Computed values

cubic CaSnZn(110) slab (F4̄3m, #216), 7.0 Å thin film by DFT-r2SCAN => ionization potential (IP) 3.89 eV
RbHgF2Br (P21/m), (010) surface, 7.3 Å film by r2SCAN+D3(BJ)-ATM => ionization potential (IP) 6.54 eV
rhombohedral ordered Mg₀.₅Cd₀.₅Se₀.₇₅Te₀.₂₅(112̄0) slab (R3m, #160), 4.3 Å thin film by DFT-HSE06 => ionization potential (IP) 6.53 eV
monoclinic ordered Cd₀.₅Hg₀.₅S₀.₂₅Te₀.₇₅(010) slab (Cm, #8), 4.5 Å thin film by DFT-r2SCAN => ionization potential (IP) 5.54 eV